| compound | space group | method | remark | result | experiment |
|---|---|---|---|---|---|
| Cu<sub>2</sub>SnTe<sub>3</sub> | Imm2 | r2SCAN+rVV10 | - | interband ε2 (0.5 eV) 8.1; interband ε2 (0.75 eV) 10; interband ε2 (1 eV) 12; interband ε2 (1.25 eV) 14; interband ε2 (1.5 eV) 10; interband ε2 (2 eV) 7.0 | - |
| GdHO | F-43m | r²SCAN | - | net moment 0.00 μB/atom | - |
| MgH<sub>2</sub>Se<sub>2</sub>O<sub>8</sub> | P2<sub>1</sub>/c | r²SCAN | - | gap slope with pressure 46.2 meV/GPa; theoretical gap slope with log volume -1.37 eV; theoretical least direct gap slope with log volume -1.37 eV; hydrostatic bulk modulus 29.6 GPa | - |
| Li<sub>3</sub>Rh<sub>2</sub>IrO<sub>6</sub> | C2/m | r²SCAN | - | electron mass (at 3° from [101]) 1.6 m_e; electron mass (along b) 1.8 m_e; electron mass (at 2° from [10−1]) 2.2 m_e | - |
| Ca<sub>2</sub>LaNi | Amm2 | r²SCAN | - | reflectance (450 nm) 50 %; reflectance (550 nm) 56 %; reflectance (633 nm) 56 %; reflectance (650 nm) 57 % | - |
| CsSmTiS<sub>4</sub> | P2<sub>1</sub>/m | r2SCAN+rVV10 | - | distance to the next valence band 0.08 eV | - |
| TaRu<sub>7</sub> | P-6m2 | r²SCAN | - | shear modulus 162 GPa; Young's modulus 415 GPa; Poisson ratio 0.28; density 13.2 g/cm³; hydrostatic bulk modulus 313 GPa; universal anisotropy index 0.05 | - |
| CrUSe<sub>4</sub> | P2/m | r2SCAN+rVV10 | - | largest spin moment within a sphere 2.89 μB | - |
| SnTe | Pnma | r2SCAN+rVV10 shifted to the HSE06 gap | - | refractive index at 589 nm (along a) 5.33; refractive index at 589 nm (along b) 6.05; refractive index at 589 nm (along c) 5.83 | SnTe (Fm-3m): refractive index = 6.5, refractive index = 6.5 (at 1000 nm, 298 K) |
| F8Pb2U | I4/mmm | HSE | - | theoretical band gap 3.26 eV | - |
| EuIn<sub>2</sub>Se<sub>2</sub>S<sub>2</sub> | Cccm | r2SCAN+rVV10 | - | electron density of states mass 0.56 m_e; effective density of conduction states at 300 K 1e+19 per cm³; distance to the next conduction band of its spin 0.00 eV; hole density of states mass 33 m_e; effective density of valence states at 300 K 4.7e+21 per cm³; distance to the next valence band of its spin 0.00 eV | - |
| YScTi<sub>2</sub>Ge<sub>2</sub> | P4mm | r²SCAN | metallic, and in good metals electrons carry most of the heat | bulk over shear modulus 1.58; longitudinal sound speed 5.84 km/s; transverse sound speed 3.42 km/s; mean sound speed 3.79 km/s; Debye temperature 417 K; minimum lattice thermal conductivity 0.96 W/(m K) | - |
| Pu<sub>2</sub>PoO<sub>6</sub> | P-3m1 | r²SCAN | - | mean electron mass 14.00 m_e | - |
| Ba3Ga2(HPO3)6 | R-3 | r²SCAN | - | electrons per atom (filled shells, Ba 5p) 6.0; band centre from the valence band top (filled shells, Ba 5p) -9.89 eV; electrons per atom (filled shells, Ga 4s) 0.5; band centre from the valence band top (filled shells, Ga 4s) -7.38 eV; electrons per atom (filled shells, Ga 4p) 0.8; band centre from the valence band top (filled shells, Ga 4p) -5.14 eV | - |
| KCuUTe<sub>3</sub> | Cmcm | r2SCAN+rVV10 | - | mean electron mass 2.40 m_e | - |
| V<sub>2</sub>Pd<sub>8</sub>Au | C2/m | r²SCAN | - | states at Fermi level with spin-orbit coupling 0.73 per eV per atom | - |
| Mg<sub>4</sub>P<sub>6</sub>N<sub>12</sub>Te | I-43m | r²SCAN | - | r2SCAN gap without the coupling 5.49 eV | - |
| Na<sub>2</sub>InSn<sub>2</sub>Cl<sub>7</sub> | Imm2 | r2SCAN+SOC | - | valence spin splitting 9 meV; valence spin splitting coefficient α 0.38 eV Å; conduction spin splitting 55 meV | - |
| Cs<sub>3</sub>Sr<sub>2</sub>PaS<sub>6</sub> | C2/m | r2SCAN+rVV10 | - | field gradient Vzz (Sr) 3.33 ×10²¹ V/m²; field gradient's asymmetry (Sr) 0.18; quadrupole coupling size (Sr) 24.6 MHz; highest NQR line (Sr) 4.08 MHz; field gradient Vzz (Pa) 6.48 ×10²¹ V/m²; field gradient's asymmetry (Pa) 0.30 | - |
| AgBa6N | R-3 | r²SCAN | - | resistivity times mean free path along worst axis 57.6 ×10⁻¹⁶ Ω m²; spin polarisation of current 49 % | - |
| MoRhPt4 | C2/m | r²SCAN | - | permittivity at 633 nm (ε1) -12; permittivity at 633 nm (ε2) 40 | - |
| Sr3ZnGa3 | C2/m | r²SCAN | - | electrons per atom (filled shells, Zn 3d) 10; band centre from the Fermi level (filled shells, Zn 3d) -7.21 eV; electrons per atom (filled shells, Ga 4s) 1.5; band centre from the Fermi level (filled shells, Ga 4s) -5.92 eV; electrons per atom (filled shells, Ga 4p) 3.0; band centre from the Fermi level (filled shells, Ga 4p) -1.54 eV | - |
| YbMgTl<sub>2</sub> | Fm-3m | r²SCAN | - | nearest neighbours (Mg–Tl) 3.20 Å; nearest neighbours (Yb–Tl) 3.20 Å | - |
| Li<sub>2</sub>ThCl<sub>8</sub> | C2/m | r2SCAN+rVV10 | - | electron mass (at 22° from the normal to the ab plane) 1.1 m_e; electron mass (at 3° from [10−1]) 16 m_e | - |
| NiMn<sub>5</sub>(PO<sub>4</sub>)<sub>6</sub> | R3 | r2SCAN+U | - | nearest neighbours (P–O) 1.48 Å; nearest neighbours (Mn–O) 1.82 Å; nearest neighbours (Ni–O) 1.97 Å | - |
| SrSnSe<sub>2</sub> | Pmn2<sub>1</sub> | r2SCAN+rVV10 | - | mean Bader basin volume (Sr) 19.3 Å³; mean Bader basin volume (Sn) 25.2 Å³; mean Bader basin volume (Se) 36.0 Å³ | - |
| SrCaCo | C2/m | r2SCAN+rVV10 | - | resistivity times mean free path along worst axis 86.6 ×10⁻¹⁶ Ω m² | - |
| Ca<sub>2</sub>CuSb<sub>2</sub> | Cmc2<sub>1</sub> | r2SCAN+rVV10 | - | elastic constant (C44) 11.0 GPa; elastic constant (C55) 28.4 GPa; elastic constant (C66) 40.6 GPa | - |
| Er<sub>4</sub>Sb<sub>3</sub> | I-43d | r2SCAN+rVV10 | - | energy of formation -1.14 eV/atom | - |
| Ca<sub>2</sub>Pd<sub>3</sub>ZnGe<sub>4</sub> | P-4m2 | r²SCAN | - | absorption of a small sphere in water (400 to 700 nm) 31 μm²/μm³; absorption of a small sphere in water (700 to 1350 nm) 4.8 μm²/μm³ | - |
| Ta<sub>3</sub>WRu | Cmcm | r²SCAN | - | colour CIELAB (L*) 83; colour CIELAB (a*) 0.00; colour CIELAB (b*) 1; colour CIELAB (C*) 1 | - |
| Cr2K2Te6U | C2/m | r2SCAN+rVV10 | - | field gradient Vzz (K) -1.59 ×10²¹ V/m²; field gradient's asymmetry (K) 0.26; quadrupole coupling size (K) 2.32 MHz; highest NQR line (K) 1.17 MHz; field gradient Vzz (Cr) -0.64 ×10²¹ V/m²; field gradient's asymmetry (Cr) 0.21 | - |